Calculated properties

orthorhombic HoTa2N4 in Cmcm by r2SCAN => shear modulus 167 GPa, Young's modulus 416 GPa
orthorhombic Fe3Pd13 in Amm2 by r2SCAN => shear modulus 61 GPa, Young's modulus 164 GPa